Calculated properties

Calculations on Se substituting for C (site 4 of 5) in Nb4W2C5 (space group C2) (1 in 15) with r²SCAN yield a density of states N(E) averaged over approximately E_F ± 0.4 eV of 0.406 states/eV per atom.
Calculations on monoclinic ZnCd5Se3S3 (space group #6) with GGA-PBEsol (remark: doubtful) yield a static ε_r of 11.1.
Calculations on monoclinic La2NiRuO6 (space group #14) with HISS yield a net spin moment of 0.40 μB per atom.
With r2SCAN+SOC, we obtain for Ba on the La site (Ba_La) in tetragonal LaIn2Sn (space group #123) (1 in every 8 substituted) a substitution energy of 1.02 eV.
With HSE06, we obtain for Ni on the Pt site (Ni_Pt) in rhombohedral Pt6Ga8Ge (space group #148) (1 in every 12 substituted) a density of states N(E) averaged over approximately E_F ± 0.4 eV of 0.189 states/eV per atom.
With rMS-RPBEl, we obtain for monoclinic Cu4Al2InBS8 (space group #5) a median optical transition energy of 5.995 eV.
Calculations on Al on the Sn site (Al_Sn) in orthorhombic In2SnTeO8 (space group #65) (1 in every 4 substituted) with r2SCAN0 yield a calculated max. energy gap near E_F of 2.052 eV, a calculated E_LUMO − E_HOMO of 1.171 eV, a total spin magnetic moment of the cell of 1 Bohr magnetons and a max. atomic spin moment m_s of 0.333 Bohr magnetons.
With LDA, we obtain for Nb2CoSi2 (space group Immm) a mean atomic volume of 13.7 Å^3/atom.
With HSE06, we obtain for a (11-20)-oriented rhombohedral SrCu2Sn surface (space group #166) (4.4 Å thick film) a calculated minimum direct band gap of 0.404 eV.
With LDA, we obtain for V substituting for Cr (12-fold site) in Cr23C6 (space group Fm-3m) (1 in 23) a density of states N(E) averaged over approximately E_F ± 0.4 eV of 0.872 states/eV per atom.
Calculations on triclinic Rb2AlGaSe3S (space group #1) with HSE06 yield a calculated E_g of 3.61 eV.
With HSE06, we obtain for neutral antisite Al on the P sublattice (Al_P) in monoclinic In2Al2PSb3 (space group #6) (supercell size: 32 atoms, reference: pure elements) (remark: doubtful: it includes the strain energy of another functional's geometry) an energy of formation of 2.23 eV.
Calculations on a (1 0 0)-oriented orthorhombic SrMgPtGa2 surface (space group #44) (6.5 Å thick film) with rev-vdW-DF2 (remark: doubtful: it includes the strain energy of another functional's geometry) yield a specific surface energy of 1.04 J/m2.
Calculations on La on the Mo site (La_Mo) (site 1 of 2) in δ-molybdenum mononitride (space group #186) (1 in every 16 substituted) with r2SCAN-L yield a density of states N(E) averaged over approximately E_F ± 0.4 eV of 0.452 states/eV per atom.
With HSE06, we obtain for Sr on the Rb site (Sr_Rb) in tetragonal RbAgC2 (space group #123) (1 in every 8 substituted) a calculated max. energy gap near E_F of 3.353 eV and a calculated E_LUMO − E_HOMO of 0.000 eV.
With r²SCAN, we obtain for monoclinic MgZn3O4 (space group #11) a minimum nearest-neighbour distance of 2.101 Å.
Calculations on Zr6CuGaGe (space group P-6) with PET-OMat-S (machine-learned potential) yield a transverse sound velocity v_t of the polycrystalline aggregate of 2.518 km s⁻¹ and an elastic Debye temperature θ_D of 308.2 K.
With HSE06, we obtain for a (10-10) film of CoAuSn4 (about 8 Å thick ({211} on the underlying cubic axes), with Sb for the outermost Sn) (remark: doubtful: a label or description may not fit the structure that was computed) a density of states N(E) averaged over approximately E_F ± 0.2 eV of 0.365 states/eV per atom.
Calculations on monoclinic Y6As5Bi (space group #12) with GGA-PBEsol (remark: without LO-TO splitting) yield a highest-frequency Γ mode without LO–TO splitting of 215 cm^-1.
With TASK, we obtain for tetragonal Sc2AuAg3 (space group #99) a density of states N(E) averaged over approximately E_F ± 0.4 eV of 0.339 states/eV per atom.
With HSE06, we obtain for a neutral Ag vacancy (V_Ag) (site 1 of 3) in monoclinic Sc6IrAg5 (space group #12) (36-atom host supercell) a density of states N(E) averaged over approximately E_F ± 0.4 eV of 0.572 states/eV per atom.
Calculations on Zn on the Cu site (Zn_Cu) in hexagonal KCuTe (space group #194) (1 in every 8 substituted) with BEEF-vdW (remark: doubtful: the moment doesn't fit the electron count, so bands are partly filled on this k-mesh) yield a calculated max. energy gap near E_F of 0.214 eV and a calculated E_LUMO − E_HOMO of 0.000 eV.
With optPBE-vdW, we obtain for a thin (110)-oriented layer of Cu4Al (~12 Å slab cut parallel to the {210} planes of the cubic parent structure) a density of states N(E) averaged over approximately E_F ± 0.2 eV of 0.314 states/eV per atom.
With GGA-PBEsol, we obtain for tetragonal HfTaAu (space group #129) a mean atomic volume of 18.4 Å^3/atom.
Calculations on an atomically thin sheet of rhombohedral Sn2PtSe6 (space group #148) (2-layer slab) with r2SCAN+rVV10 (remark: doubtful: two programs disagree under rev-vdW-DF2) yield a mean layer spacing of 6.072 Å.
With LDA, we obtain for orthorhombic Y2Ni2Ga (space group #71) a density of states N(E) averaged over approximately E_F ± 0.2 eV of 0.740 states/eV per atom.
With optB86b-vdW, we obtain for cubic Pt7Cu (space group #225) a density of states N(E) averaged over approximately E_F ± 0.4 eV of 1.194 states/eV per atom.
Calculations on a (11-20)-oriented rhombohedral Fe2Co2Ni surface (space group #160) (3.7 Å thick film) with MACE-MPA-0 (machine-learned potential) yield a specific surface energy of 2.32 J/m2.
With HSE06, we obtain for Mg on the Zn site (Mg_Zn) in monoclinic Cu2ZnAl2 (space group #13) (1 in every 6 substituted) (remark: doubtful: it includes the strain energy of another functional's geometry) a substitution energy of 0.09 eV.
With LDA, we obtain for Zr3TiIn3Se8 (space group R-3m) a density of states N(E) averaged over approximately E_F ± 0.4 eV of 0.541 states/eV per atom.
Calculations on a neutral O vacancy (V_O) in rhombohedral TlCoB2O6 (space group #148) (30-atom host supercell) with HSE06 (remark: doubtful) yield a calculated max. energy gap near E_F of 0.663 eV.
With r2SCAN+D3(BJ)-ATM, we obtain for W on the Ti site (W_Ti) in rhombohedral Ti2NbTa2C5 (space group #166) (1 in every 8 substituted) a substitution energy of 1.98 eV.